First-principles data

r²SCAN+D3(BJ) gives C4Cl3CoO4Si (R3, rhombohedral) (+0.75% uniaxial strain along [11-20]) a ΔE vs. the undeformed cell of 0.022 meV per atom and a uniaxial tensile stress (negative in compression) of 0.041 GPa. vdW-DF2 gives t-Se (+3% uniaxial strain along [11-20]) a lowest q = 0 optical phonon frequency ν_opt (minus sign if imaginary) of 92.82 cm^-1. PET-MAD-S 1.6+D3(BJ) (machine-learned potential) predicts that Ag2TiCl6 (R-3, rhombohedral) (on the lattice of Ag2ZrCl6) has an elastic stiffness c44 of 6.49 GPa and a ν (Hill average) of 0.275. PBEsol predicts that PdHgF6 (R-3, rhombohedral) has a static relative permittivity of 7.6. PET-OMAD-S (machine-learned potential) gives MgAg2SiTeSe3 (Cc, monoclinic) a maximum phonon frequency at Γ (simulation cell) of 361.3 cm^-1 and an energy difference ΔE with respect to the Cm arrangement having 67% dissimilar-atom pairs of 126.5 meV per atom. r²SCAN+rVV10 predicts that Hf2Zr2SSe7 (P3m1) (remark: doubtful: it includes the strain energy of another functional's geometry) has a formation energy from the elements of -1.60 eV/atom. sX-LDA gives CO2 (P42/mnm) a calculated lowest direct bandgap of 8.312 eV. r2SCAN predicts that Fe6InSi (R-3m, rhombohedral) (on the lattice of Fe6AlSi) has a net spin moment of 1.73 μ_B/atom. rev-vdW-DF2 gives CH2As4 (P1, triclinic) a m_e* of 0.46 m₀. PET-OMat-S (machine-learned potential) gives Zr3TiSe8 (Immm, orthorhombic) a cell volume per atom of 26.0 Å^3/atom. SCAN0 gives NiPtO4 (P-3m1, trigonal) (-1% uniaxial strain along [0001]) a calculated lowest direct bandgap of 2.522 eV. PBEsol+SOC predicts that CoNi2Zn (P4/mmm, tetragonal) has an electronic DOS in a window of about ±0.2 eV centered on the Fermi energy of 0.892 states/eV per atom, a largest atomic spin magnetic moment of 1.681 μ_B and a max. abs. orbital moment on a single atom of 0.081 μ_B. HSE06+D3 gives SiH4 (I-43m, cubic) (-1.6% biaxial strain in the (111) plane) a calculated lowest direct bandgap of 8.285 eV. PBEsol gives Sr2NiI (P21/m, monoclinic) a formation energy from the elements of -0.73 eV/atom. r2SCAN gives Fe2RuB3 (R32, rhombohedral) a calculated band gap E_g of 0.00 eV. PBEsol predicts that In6AlN3As4 (R3m, rhombohedral) has a lattice parameter along the a axis of 3.527 Å, a c lattice constant of 67.69 Å, a density of 7.224 g cm⁻³ and an average nearest-neighbor distance of 2.536 Å. optB86b-vdW predicts that Ta3Ru4Zn (R-3m, rhombohedral) (remark: doubtful: it includes the strain energy of another functional's geometry) has a formation energy from the elements of -0.39 eV/atom. HSE06 gives Au5NiP (P4/mmm, tetragonal) a calculated band gap E_g of 0.00 eV. r2SCAN gives Nb5Al3C (P63/mcm, hexagonal) a density of 6.563 g cm⁻³, an average nearest-neighbor distance of 2.492 Å, a lattice parameter along the a axis of 7.832 Å, a c lattice constant of 5.310 Å and an avg. 1NN shell distance (Nb site) of 2.576 Å. PBEsol+DMFT gives BaLaFeAsO6 (Cm) a long-time d-shell moment in the paramagnet (maximum over sites) of 3.803 μ_B and a maximum short-time (τ = 0) d-shell moment of 3.831 μ_B. MN15-L predicts that Kr (Fm-3m, cubic) has a m_e* of 0.66 m₀. Experiment gives Kr (solid, Fm-3m) an electron mass of 0.5 m_e (from Wannier series of methyl iodide impurity, impurity absorption spectra). PET-OMat-S (machine-learned potential) gives TiVO3 (Pm-3m, cubic) (remark: not the ground state) a cell volume per atom of 11.5 Å^3/atom. DD-RSH-CAM predicts that Cd2BiPO6 (Cmc21) has a calculated band gap E_g of 4.83 eV. PBEsol gives ScBN2 (P3m1, trigonal) a cell volume per atom of 10.0 Å^3/atom.